Simulation summary

Compound; Symmetry; Theory; Result
monoclinic sodium yttrium chloride; #14; r2SCAN+rVV10; "gap slope with pressure -12.9 meV/GPa; theoretical gap slope with log volume 0.31 eV; theoretical least direct gap slope with log volume 0.61 eV; hydrostatic bulk modulus 24.4 GPa"
ScZrRuZn; #99; DFT-r2SCAN; volume 18 Å³ per atom
NiPt₃Al₄; #146; DFT-r2SCAN; "states at Fermi level with spin-orbit coupling 0.17 per eV per atom; cohesive energy with spin-orbit coupling 5.27 eV/atom"
RbYHgBr6; P-31c; r2SCAN+rVV10; "energy above hull 46 meV/atom; cohesive energy 3.20 eV/atom; density 4.31 g/cm³; formation energy with spin-orbit coupling -1.548 eV/atom"
Sc₂AgAl; #225; DFT-r2SCAN; "shear modulus 41.0 GPa; Young's modulus 106 GPa; Poisson ratio 0.29; density 4.67 g/cm³; hydrostatic bulk modulus 85.1 GPa; universal anisotropy index 1.8"
Y₆CN₂S₂; #12; DFT-r2SCAN; mean interband ε2 from 800 to 2500 nm 12
Co₂NiCu; #166; DFT-r2SCAN; "permittivity at 633 nm (ε1) -11; permittivity at 633 nm (ε2) 22"
ZrCo₅Ga₇; #44; DFT-r2SCAN; bulk modulus 142 GPa
yttrium fluoroselenide; #187; r2SCAN shifted to the HSE06 gap; "refractive index at 589 nm (across c) 2.54; refractive index at 589 nm (along c) 2.59"
scandium monogermanide; #63; DFT-r2SCAN; "states at the Fermi level per eV per atom of its element (Sc 3d) 0.80; states at the Fermi level per eV per atom of its element (Ge 4s) 0.010; states at the Fermi level per eV per atom of its element (Ge 4p) 0.16"
V₂Ga₅; #127; DFT-r2SCAN; magnetic moment 0.0 μB per atom
Sr₂La₆Cu₃IrO₁₆; #12; DFT-r2SCAN; "effective density of valence states at 300 K 5.1e+20 per cm³; distance to the next valence band of its spin 0.09 eV; distance to the valence top of the other spin 0.03 eV"
MgAg₈Al₂; #12; DFT-r2SCAN; "interband ε2 (3 eV) 7.7; interband ε2 (5 eV) 3.4"
ordered K₀.₂₅Li₀.₇₅CuF₃; #12; DFT-HSE06; sizes of the largest moments within atomic spheres (Cu) 0.82 μB
PbGaNpCl₆; #163; r2SCAN+U; "energy above hull 106 meV/atom; density 4.11 g/cm³"
V₄CN; #12; DFT-r2SCAN; "elastic constant (C11) 402 GPa; elastic constant (C12) 153 GPa; elastic constant (C13) 181 GPa; elastic constant (C22) 486 GPa; elastic constant (C23) 96.1 GPa; elastic constant (C33) 465 GPa"